## ordered Sc0.6In0.4N (#71), +3% (100) biaxial strain
PBEsol results
softest optical mode frequency at q = 0 (negative if unstable): 100.8 cm⁻¹

## Gd2Fe2O3Se2 (I4/mmm)
MACE-MPA-0 (machine-learned potential) results
softest optical mode frequency at q = 0 (negative if unstable): 39.39 cm⁻¹

## vanadium iridium cobalt germanide (VIrCoGe) (#99)
MACE-MPA-0 (machine-learned potential) results
softest optical mode frequency at q = 0 (negative if unstable): 93.29 cm⁻¹

## lanthanum copper germanide (LaCuGe) (#187), (0001) plane strained biaxially by +1.5%, remaining dimensions unchanged
PBEsol results
softest optical mode frequency at q = 0 (negative if unstable): 100.9 cm⁻¹

## cesium beryllium iodide (CsBe2I5) (#5)
PBEsol results
softest optical mode frequency at q = 0 (negative if unstable): 29.14 cm⁻¹
mean electronic dielectric constant ε_∞: 3.881
long-wavelength index of refraction (isotropic average): 1.970

## Au-Cu-Al compound AuCu2Al3 (#123)
EAM (force field) results
softest optical mode frequency at q = 0 (negative if unstable): 74.01 cm⁻¹

## ordered Cs1.5K1.5Sb (#166)
MACE-MPA-0 (machine-learned potential) results
softest optical mode frequency at q = 0 (negative if unstable): -39.16 cm⁻¹

## Sr3Li2Zn2As4 (P-3m1)
PET-MAD-S 1.6 (machine-learned potential) results
softest optical mode frequency at q = 0 (negative if unstable): 39.98 cm⁻¹

## Mo-Cu compound Mo2Cu3 (#129)
PET-OMat-S (machine-learned potential) results
softest optical mode frequency at q = 0 (negative if unstable): 29.49 cm⁻¹

## Mo4N3 (C2/m)
PET-MAD-S 1.6 (machine-learned potential) results
softest optical mode frequency at q = 0 (negative if unstable): 153.9 cm⁻¹

## Fe-Pt-Rh compound FePt2Rh (#119)
PBEsol results
softest optical mode frequency at q = 0 (negative if unstable): 121.0 cm⁻¹

## indium aluminum nitride (In6AlN7) (#139)
PET-OMat-S (machine-learned potential) results
softest optical mode frequency at q = 0 (negative if unstable): -281.1 cm⁻¹

## La3Al2In4 (C2/m)
PBEsol results
softest optical mode frequency at q = 0 (negative if unstable): 32.89 cm⁻¹

## C9H7As3 (#2), at p = 1 GPa
MACE-MPA-0+D3(BJ) (machine-learned potential) results
softest optical mode frequency at q = 0 (negative if unstable): 29.38 cm⁻¹

## Au6CdSb (Pmm2)
PBEsol results
softest optical mode frequency at q = 0 (negative if unstable): 42.37 cm⁻¹

## HfNb6P4 (P-6m2)
PBEsol results
softest optical mode frequency at q = 0 (negative if unstable): 50.13 cm⁻¹

## manganese nickel nitride (Mn7NiN2) (#123)
MACE-MPA-0 (machine-learned potential) results
softest optical mode frequency at q = 0 (negative if unstable): 98.05 cm⁻¹

## La2Y2In2O (I4/mmm)
SevenNet-l3i5 (machine-learned potential) results
softest optical mode frequency at q = 0 (negative if unstable): 48.04 cm⁻¹

## Co-Ag compound CoAg3 (#221)
PET-OMat-S (machine-learned potential) results
softest optical mode frequency at q = 0 (negative if unstable): 100.3 cm⁻¹

## In6NSb5 (#25)
PET-OMAD-S (machine-learned potential) results
softest optical mode frequency at q = 0 (negative if unstable): 26.90 cm⁻¹

## Au6PNbS8 (P-4m2)
SevenNet-l3i5 (machine-learned potential) results
softest optical mode frequency at q = 0 (negative if unstable): -79.46 cm⁻¹

## cadmium mercury zinc selenide (Cd3Hg2ZnSe6) (#156)
r²SCAN results
softest optical mode frequency at q = 0 (negative if unstable): 13.86 cm⁻¹

## SrRuTeO6 (P312)
PBEsol results
softest optical mode frequency at q = 0 (negative if unstable): 125.9 cm⁻¹

## Ti3Ge (Pm-3n)
SG4 results
softest optical mode frequency at q = 0 (negative if unstable): 136.4 cm⁻¹

## MgHf4InC2 (P-6m2)
PET-OMat-S (machine-learned potential) results
softest optical mode frequency at q = 0 (negative if unstable): 34.94 cm⁻¹

## cesium sodium palladium hydride (Cs3NaPd2H4) (#38)
r²SCAN results
softest optical mode frequency at q = 0 (negative if unstable): -122.1 cm⁻¹

## C18H12Br4 (#2)
rVV10 results
softest optical mode frequency at q = 0 (negative if unstable): 32.19 cm⁻¹

## nickel bismuth phosphide (Ni8Bi2P) (#71)
PBEsol results
softest optical mode frequency at q = 0 (negative if unstable): 64.38 cm⁻¹

## Ru-Al compound Ru9Al (#187)
SevenNet-0 (machine-learned potential) results
softest optical mode frequency at q = 0 (negative if unstable): 22.84 cm⁻¹

## cesium neptunium chloride (Cs2NpCl6) (#225)
r²SCAN results
remark: doubtful
softest optical mode frequency at q = 0 (negative if unstable): -277.9 cm⁻¹

## Sc2SeTe2 (#166)
rVV10 results
softest optical mode frequency at q = 0 (negative if unstable): 51.28 cm⁻¹

## gallium telluride (Ga5Te6) (#12)
PBEsol results
softest optical mode frequency at q = 0 (negative if unstable): 44.83 cm⁻¹